Simulation summary

At the DFT-PBEsol level, an ordered alloy with Cd substituting for 1 of 8 Al atoms in aluminum nitride (AlN) (P63mc) (WZ structure, P3m1 Al7CdN8 cell, charge state q = 0, tension ∥ [0001], other σij = 0) (remark: not checked against measurements; earlier instabilities weren't tested) shows a relative change in theoretical tensile strength σth vs. the pure host of -18.4 %.